Calculated properties

[r2SCAN on r2SCAN+rVV10 geometries] Ru(0001) with one hcp-bound O atom per four top-layer Ru atoms (2×2 periodicity), intact adsorbed 3-hexyne, areal coverage of 0.99 per square nanometer: work function of the adsorbate-covered surface = 4.14 eV